DFT results

When CrHfF6 (I4/mmm) (spins alternating (101) planes) is calculated with HSEsol (remark: doubtful: it includes the strain energy of another functional's geometry), the total energy with respect to the ferromagnetically initialized calculation is -2.65 meV per Cr atom.

When Hf2CrSi2 (C2/m, no. 12) (spin-restricted) is calculated with DFT (LDA) (remark: doubtful: it includes the strain energy of another functional's geometry), the total energy with respect to the ferromagnetically initialized calculation is -61.30 meV per Cr atom.